| Compound | Space group | System | Functional | Result |
|---|---|---|---|---|
| Hf3CN2 | P-3m1 | - | PET-OMAD-S (machine-learned potential) | lowest q = 0 optical phonon frequency ν_opt (minus sign if imaginary) 103.1 cm⁻¹ |
| In2GaP2As | I-4m2 | - | PBEsol | lowest q = 0 optical phonon frequency ν_opt (minus sign if imaginary) 53.57 cm⁻¹; orientation-averaged phonon thermal conductivity at room temperature 18.79 W/(m K); lattice thermal conductivity perpendicular to the c axis at room temperature 21.25 W/(m K); average κL at room temperature (isotopically pure) 18.96 W/(m K) |
| Si3GeC6 | Cm | +1.5% biaxial strain in the (100) plane | HSE06 | lowest q = 0 optical phonon frequency ν_opt (minus sign if imaginary) 172.9 cm⁻¹ |
| Hf2Ir | I4/mmm | - | optPBE-vdW | lowest q = 0 optical phonon frequency ν_opt (minus sign if imaginary) 107.6 cm⁻¹ |
| SiSn | R-3m | - | r2SCAN | lowest q = 0 optical phonon frequency ν_opt (minus sign if imaginary) 47.72 cm⁻¹ |
| Rb2CdZrO4 | I-4 | - | HSE06 | lowest q = 0 optical phonon frequency ν_opt (minus sign if imaginary) 56.89 cm⁻¹ |
| wolframite InTaO4 | P2/c | +6.75% shear strain between [100] and [010] | r2SCAN | lowest q = 0 optical phonon frequency ν_opt (minus sign if imaginary) 105.1 cm⁻¹; mean clamped-ion dielectric constant 4.467; zero-frequency electronic refractive index (directional average) 2.114 |
| ZrNi2Cd3 | P6/mmm | - | HSE03 | lowest q = 0 optical phonon frequency ν_opt (minus sign if imaginary) -54.05 cm⁻¹ |
| SnSiGe2 | Pm | - | PET-OMAD-S (machine-learned potential) | lowest q = 0 optical phonon frequency ν_opt (minus sign if imaginary) 33.31 cm⁻¹ |
| Sc2YGaN4 | C2/m | - | PET-OMat-S (machine-learned potential) | lowest q = 0 optical phonon frequency ν_opt (minus sign if imaginary) -92.79 cm⁻¹ |
| MgCd4O5 | I4/m | +1% biaxial strain in the (100) plane | r2SCAN | lowest q = 0 optical phonon frequency ν_opt (minus sign if imaginary) 41.42 cm⁻¹ |
| CoSi2 | I4/mcm | at 1.5 GPa | optB88-vdW | lowest q = 0 optical phonon frequency ν_opt (minus sign if imaginary) 176.0 cm⁻¹ |